Simulation summary

Formula  Case  Functional  Largest oxygen–tantalum–oxygen bond angle [°]
gaseous Ta(NtBu)(OH)3⁺  doublet, cation of: (tert-butylimido)trihydroxotantalum  ωB97X-D3(BJ)  115